Computed values

Within LAK on r²SCAN geometries, an O atom (bonded to 1 In, 1 Ga and 1 Zn; 2.70 Å from the defect) at an O vacancy (charge +2; the missing O was bonded to 1 In and 2 Ga; nearest metals In at 2.4 Å, Ga at 2.4 Å, Zn at 2.7 Å, Zn at 2.8 Å and Zn at 3.0 Å) in amorphous In-Ga-Zn oxide (In:Ga:Zn = 1:2:1) (remark: such values missed their lab check; a learned potential made the glass) is found to have an electric quadrupole coupling constant C_Q of the O-17 nucleus of 4.52 MHz. An O atom (bonded to 3 Ga; 3.83 Å from the defect) at an O vacancy with two H 2.7 and 4.2 Å away (charge +2; as one H on metal and a hydroxyl; the missing O was bonded to 3 Ga; the metals nearest to the vacant site are Ga at 2.0 Å, Ga at 2.1 Å, Ga at 2.4 Å, Ga at 2.8 Å and Ga at 3.4 Å) in a-Ga-Zn-O (cation ratio Ga:Zn = 5:1) was studied in LAK on r²SCAN geometries (remark: such values missed their lab check; a learned potential made the glass), where its electric quadrupole coupling constant C_Q of the O-17 nucleus equals 5.38 MHz. An O atom (bonded to 1 In, 1 Ga and 1 Zn; 3.75 Å from the defect) at an O vacancy (charge +2; the missing O was bonded to 3 In and 1 Zn; nearest metals Zn at 2.1 Å, In at 2.3 Å, In at 2.4 Å, In at 2.6 Å and Ga at 3.8 Å) in amorphous 3:1:1 indium-gallium-zinc oxide was studied in r²SCAN (remark: such values missed their lab check; a learned potential made the glass; the sign means little, as η is near 1), where its electric quadrupole coupling constant C_Q of the O-17 nucleus equals -3.66 MHz and its quadrupolar asymmetry parameter η_Q equals 0.98. An O atom (bonded to 2 In and 2 Ga at 1.88 to 2.38 Å) in a-In-Ga-O (cation ratio In:Ga = 1:1) (defect-free, quenched sample 5) was studied in HSE06 on r²SCAN geometries (remark: such values missed their lab check; a learned potential made the glass; the sign means little, as η is near 1), where its electric quadrupole coupling constant C_Q of the O-17 nucleus equals 3.14 MHz. Within r²SCAN, an O atom (bonded to 3 Ga at 1.88 to 1.94 Å) (the higher in coupling of 2 such) in Ga2O3 with an amorphous structure (defect-free, quenched sample 7) (remark: such values missed their lab check; a learned potential made the glass) is found to have an electric quadrupole coupling constant C_Q of the O-17 nucleus of 6.81 MHz and a quadrupolar asymmetry parameter η_Q of 0.14. An O atom (bonded to 3 In and 1 Zn; 3.49 Å from the defect) at interstitial H (charge -1; as H on metal; nearest metals In at 1.8 Å, In at 1.9 Å, In at 3.0 Å, In at 3.5 Å and Zn at 3.6 Å) in amorphous In-Zn oxide (In:Zn = 5:1) was studied in LAK on r²SCAN geometries (remark: such values missed their lab check; a learned potential made the glass; usually not the lowest form at this charge), where its electric quadrupole coupling constant C_Q of the O-17 nucleus equals 2.32 MHz. Within LAK on r²SCAN geometries, an O atom (bonded to 4 Zn; 3.89 Å from the defect) at an O vacancy holding two H (charge 0; as two H on metals; the missing O was bonded to 4 Zn; nearest metals Zn at 1.6 Å, Zn at 2.1 Å, Zn at 2.1 Å, Zn at 2.7 Å and Zn at 3.5 Å) in amorphous Ga-Zn oxide (Ga:Zn = 1:5) (remark: such values missed their lab check; a learned potential made the glass; includes a lasting rearrangement of the glass) is found to have an electric quadrupole coupling constant C_Q of the O-17 nucleus of 1.69 MHz. Within r²SCAN, an O atom (bonded to 1 In and 3 Zn; 3.51 Å from the defect) at interstitial H (charge -1; as a hydroxyl; nearest metals Zn at 2.2 Å, Zn at 2.5 Å, Zn at 2.6 Å, In at 2.8 Å and In at 2.9 Å) in a-In-Zn-O (cation ratio In:Zn = 1:2) (remark: such values missed their lab check; a learned potential made the glass; it may ionize in a larger cell; metals trap two of the electrons, and in HSE06 such forms are almost never as stable as charge +1) is found to have an electric quadrupole coupling constant C_Q of the O-17 nucleus of -1.94 MHz and a quadrupolar asymmetry parameter η_Q of 0.65. Within r²SCAN, an O atom (bonded to 2 In and 1 Ga; to 3 In and 1 Ga without the defect; 3.95 Å from the defect) at interstitial H (charge -1; as a hydroxyl; nearest metals In at 2.5 Å, In at 2.6 Å, In at 2.8 Å, In at 3.0 Å and In at 3.3 Å) in a-In-Ga-O (cation ratio In:Ga = 3:1) (remark: such values missed their lab check; a learned potential made the glass; it may ionize in a larger cell; metals trap two of the electrons, and in HSE06 such forms are almost never as stable as charge +1) is found to have an electric quadrupole coupling constant C_Q of the O-17 nucleus of 4.32 MHz and a quadrupolar asymmetry parameter η_Q of 0.67. Within LAK on r²SCAN geometries, an O atom (bonded to 1 In, 1 Ga and 1 Zn; 2.76 Å from the defect) at an O vacancy (charge +2; the missing O was bonded to 1 In, 1 Ga and 1 Zn; nearest metals Ga at 1.9 Å, Zn at 2.0 Å, In at 2.6 Å, Ga at 3.3 Å and Ga at 3.3 Å) in amorphous 2:1:2 indium-gallium-zinc oxide (remark: such values missed their lab check; a learned potential made the glass; includes a lasting rearrangement of the glass) is found to have an electric quadrupole coupling constant C_Q of the O-17 nucleus of 4.61 MHz. Within r²SCAN, an O atom (bonded to 1 In and 3 Zn; 3.53 Å from the defect) at an O vacancy holding one H (charge -1; as H on metal; the missing O was bonded to 1 In and 2 Zn; nearest metals Zn at 1.6 Å, Zn at 1.8 Å, In at 1.8 Å, In at 2.8 Å and Zn at 2.8 Å) in amorphous 1:1:4 indium-gallium-zinc oxide (remark: such values missed their lab check; a learned potential made the glass; metals trap two of the electrons, and in HSE06 such forms are almost never as stable as charge +1; the sign means little, as η is near 1) is found to have an electric quadrupole coupling constant C_Q of the O-17 nucleus of -2.22 MHz and a quadrupolar asymmetry parameter η_Q of 0.92. Within LAK on r²SCAN geometries, an O atom (bonded to 3 In and 1 Ga; 3.76 Å from the defect) at an O vacancy (charge 0; the missing O was bonded to 4 In; nearest metals In at 1.4 Å, In at 2.1 Å, In at 2.2 Å, In at 2.5 Å and In at 3.8 Å) in amorphous 10:1:1 indium-gallium-zinc oxide (remark: such values missed their lab check; a learned potential made the glass; it may ionize in a larger cell) is found to have an electric quadrupole coupling constant C_Q of the O-17 nucleus of -2.20 MHz. An O atom (bonded to 1 Ga and 2 Zn; 3.14 Å from the defect) at an O vacancy with one H 4.0 Å away (charge -1; as H on metal; the missing O was bonded to 2 Ga and 2 Zn; the metals nearest to the vacant site are Ga at 1.3 Å, Zn at 1.8 Å, Zn at 2.1 Å, Zn at 3.2 Å and Zn at 3.4 Å) in a-Ga-Zn-O (cation ratio Ga:Zn = 1:1) was studied in LAK on r²SCAN geometries (remark: such values missed their lab check; a learned potential made the glass; metals trap two of the electrons), where its electric quadrupole coupling constant C_Q of the O-17 nucleus equals 4.52 MHz. Within HSE06 on r²SCAN geometries, an O atom (bonded to 2 Ga and 1 Zn; 2.65 Å from the defect) at an O vacancy with one H 2.0 Å away (charge -1; as H on metal; the missing O was bonded to 2 Ga and 2 Zn; the metals nearest to the vacant site are Ga at 1.5 Å, Zn at 1.6 Å, Ga at 2.0 Å, Zn at 2.7 Å and Zn at 2.8 Å) in amorphous Ga-Zn oxide (Ga:Zn = 2:1) (remark: such values missed their lab check; a learned potential made the glass; metals trap two of the electrons) is found to have an electric quadrupole coupling constant C_Q of the O-17 nucleus of 5.39 MHz. Within r²SCAN, an O atom (bonded to 3 In and 1 Zn; 3.29 Å from the defect) at an O vacancy with one H 2.6 Å away (charge -1; as H on metal; the missing O was bonded to 1 In, 1 Ga and 2 Zn; the metals nearest to the vacant site are Ga at 1.6 Å, In at 1.7 Å, Zn at 2.2 Å, Zn at 2.3 Å and Zn at 3.6 Å) in amorphous 2:1:1 indium-gallium-zinc oxide (remark: such values missed their lab check; a learned potential made the glass; metals trap two of the electrons, and in HSE06 such forms are almost never as stable as charge +1) is found to have an electric quadrupole coupling constant C_Q of the O-17 nucleus of -2.42 MHz and a quadrupolar asymmetry parameter η_Q of 0.69. An O atom (bonded to 2 Ga at 1.81 to 1.82 Å) in amorphous 1:3:2 indium-gallium-zinc oxide (defect-free, quenched sample 8) was studied in HSE06 on r²SCAN geometries (remark: such values missed their lab check; a learned potential made the glass), where its electric quadrupole coupling constant C_Q of the O-17 nucleus equals -4.91 MHz. An O atom (bonded to 3 Ga; to 2 Ga without the defect; 4.00 Å from the defect) at an O vacancy (charge +2; the missing O was bonded to 3 Ga; nearest metals Ga at 1.4 Å, Ga at 2.2 Å, Ga at 2.4 Å, Ga at 3.4 Å and Ga at 3.5 Å) in amorphous In-Ga oxide (In:Ga = 1:5) was studied in HSE06 on r²SCAN geometries (remark: such values missed their lab check; a learned potential made the glass; the structure isn't a minimum in HSE06; includes a lasting rearrangement of the glass), where its electric quadrupole coupling constant C_Q of the O-17 nucleus equals 5.94 MHz. Within r²SCAN, an O atom (bonded to 2 In and 1 Ga; to 3 In and 1 Ga without the defect; 2.61 Å from the defect) at interstitial H (charge -1; as a hydroxyl; nearest metals Ga at 2.4 Å, In at 2.5 Å, In at 2.7 Å, In at 2.7 Å and In at 2.8 Å) in a-In-Ga-O (cation ratio In:Ga = 2:1) (remark: such values missed their lab check; a learned potential made the glass; metals trap two of the electrons, and in HSE06 such forms are almost never as stable as charge +1) is found to have an electric quadrupole coupling constant C_Q of the O-17 nucleus of -3.34 MHz and a quadrupolar asymmetry parameter η_Q of 0.40. An O atom (bonded to 4 In; 3.11 Å from the defect) at an O vacancy with one H 2.8 Å away (charge -1; as H on metal; the missing O was bonded to 2 In, 1 Ga and 1 Zn; the metals nearest to the vacant site are In at 1.5 Å, In at 2.1 Å, Zn at 2.2 Å, Ga at 2.2 Å and Ga at 3.4 Å) in amorphous 3:1:2 indium-gallium-zinc oxide was studied in LAK on r²SCAN geometries (remark: such values missed their lab check; a learned potential made the glass; metals trap two of the electrons, and in HSE06 such forms are almost never as stable as charge +1), where its electric quadrupole coupling constant C_Q of the O-17 nucleus equals 1.78 MHz. Within LAK on r²SCAN geometries, an O atom (bonded to 1 In and 2 Ga; 3.90 Å from the defect) at interstitial H (charge -1; as H on metal; nearest metals Ga at 1.7 Å, In at 1.9 Å, In at 2.4 Å, Ga at 2.9 Å and Ga at 3.4 Å) in a-In-Ga-O (cation ratio In:Ga = 1:2) (remark: such values missed their lab check; a learned potential made the glass; usually not the lowest form at this charge) is found to have an electric quadrupole coupling constant C_Q of the O-17 nucleus of 3.90 MHz. An O atom (bonded to 1 In, 2 Ga and 1 Zn; 3.99 Å from the defect) at interstitial H (charge -1; as H on metal; nearest metals Ga at 1.7 Å, Zn at 1.9 Å, Zn at 2.6 Å, Ga at 3.1 Å and Ga at 3.3 Å) in amorphous 1:4:1 indium-gallium-zinc oxide was studied in LAK on r²SCAN geometries (remark: such values missed their lab check; a learned potential made the glass; usually not the lowest form at this charge), where its electric quadrupole coupling constant C_Q of the O-17 nucleus equals 2.23 MHz. An O atom (bonded to 2 Ga and 1 Zn at 1.86 to 2.01 Å) in a-Ga-Zn-O (cation ratio Ga:Zn = 1:2) (defect-free, quenched sample 7) was studied in HSE06 on r²SCAN geometries (remark: such values missed their lab check; a learned potential made the glass), where its electric quadrupole coupling constant C_Q of the O-17 nucleus equals 6.39 MHz. Within r²SCAN, an O atom (bonded to 2 In and 1 Ga; 3.97 Å from the defect) at interstitial H (charge -1; as H on metal; nearest metals In at 1.9 Å, In at 1.9 Å, Zn at 2.3 Å, In at 2.7 Å and Ga at 3.3 Å) in amorphous In-Ga-Zn oxide (In:Ga:Zn = 3:2:1) (remark: such values missed their lab check; a learned potential made the glass; usually not the lowest form at this charge) is found to have an electric quadrupole coupling constant C_Q of the O-17 nucleus of 5.97 MHz and a quadrupolar asymmetry parameter η_Q of 0.34. Within r²SCAN, an O atom (neighbours Ga at 2.04 Å (which has 5 O), Zn at 2.06 Å (4 O), In at 2.11 Å (4 O), In at 2.26 Å (6 O); 2.77 Å from the defect) at an O vacancy (charge +2; the missing O was bonded to 1 In, 1 Ga and 1 Zn; nearest metals In at 2.3 Å, Zn at 2.7 Å, Zn at 2.7 Å, Ga at 3.2 Å and Ga at 3.4 Å) in amorphous 4:2:3 indium-gallium-zinc oxide (remark: such values missed their lab check; a learned potential made the glass; includes a lasting rearrangement of the glass) is found to have an electric quadrupole coupling constant C_Q of the O-17 nucleus of -3.47 MHz and a quadrupolar asymmetry parameter η_Q of 0.15.